Task: estimate the rev-vdW-DF2 result for a 2D sheet of Hf4ZrSe10 (hafnium zirconium selenide) [No. 12] (1 monolayer).
Answer: electron affinity (EA) 5.19 eV